ordered Ba$_{0.5}$Sr$_{0.5}$TiO$_3$ (space group Amm2), 8 GPa by r²SCAN (remark: doubtful) -> m$_h$* (harmonic average over directions) 1.149 m₀